Computed values

HSE06 run on cubic NaAg2AlF6 (sodium silver aluminum fluoride) in No. 225, pressure: 3 GPa finished: unit-cell edge length a = 7.887 Å, volumetric mass density = 5.141 g/cc, average nearest-neighbor distance = 2.030 Å, shortest F nearest-neighbour distance = 1.795 Å, maximum first-shell F–neighbour separation r_max = 1.795 Å, volume change = -4.203 %